Simulation summary

1. PbCd3Se2S2 [P1], ordered, space group Cm, 54% unlike pairs: HSE (remark: doubtful: it includes the strain energy of another functional's geometry) energy relative to the Cm ordering with 64% unlike pairs 20.37 meV per atom